Formula; System; Theory; Remark; Result
α-cristobalite SiO2(101) at a hydroxyl coverage of 4.9 nm⁻² (one OH per silanol Si); "reaction La-O-H* + GaMe3 → La-O-GaMe2* + CH4 (next cycle's ligand exchange; following O-H* + LaCp3 → O-La(C5H5)2* + CpH and then O-La(C5H5)2* + H2O → O-La(C5H5)(OH)* + CpH and then O-La(C5H5)(OH)* + H2O → O-La(OH)2* + CpH; the grafted La is bonded to two O and two OH of the surface), simulation box cross-sectional area: 1.63 nm2"; r2SCAN+rVV10; the starting surface has a lower form; "TS bond length of the new H-C bond 1.42 Å; TS bond length of the new Ga-O bond 1.94 Å; TS bond length of the scissile O-H bond 1.26 Å; TS bond length of the scissile Ga-C bond 2.22 Å; lower limit on νi of the TS imaginary mode 1356 cm-1"
otherwise clean GaP(110); "reaction AsH3(g) + CH3* → AsH2* + CH4(g) (exchange with a surface group; the molecule's H atom bonds to the surface group's C atom, and the rest of the molecule stays on the surface) at a surface Ga atom, a neighbouring P bears H, 1.25 nm² cell"; r2SCAN+rVV10; -; "TS bond length of the new H-C bond 1.44 Å; TS bond length of the scissile As-H bond 1.81 Å; TS bond length of the scissile Ga-C bond 2.15 Å; lower limit on νi of the TS imaginary mode 1127 cm-1"
hydroxylated hexagonal La2O3(0001) at a coverage of 10.0 OH per nm²; reaction O-H* + AlMe3 → O-AlMe2* + CH4 (first ligand exchange), slab model with a 1.20 nm² lateral cell; r2SCAN+rVV10; -; "d(H–C) at the TS (bond formed) 1.74 Å; d(Al–O) at the TS (bond formed) 1.89 Å; d(O–H) at the TS (bond cleaved) 1.03 Å; d(Al–C) at the TS (bond cleaved) 2.37 Å; minimum possible magnitude of the imaginary frequency at the saddle point 217 cm-1"
adsorbate-free Pt(111); "reaction Me* + H* → CH4 (ligand's removal by adsorbed hydrogen; following CH4 → Me* + H*), slab model with a 1.07 nm² lateral cell"; r2SCAN+rVV10; its electronic state is in doubt; "d(H–C) at the TS (bond formed) 1.47 Å; length of the shortest of 3 scissile H–Pt bonds in the TS geometry 2.16 Å; TS bond length r(H–Pt), longest of 3 bonds broken in the reaction 4.19 Å; d(C–Pt) at the TS (bond cleaved) 2.20 Å; minimum possible magnitude of the imaginary frequency at the saddle point 915 cm-1"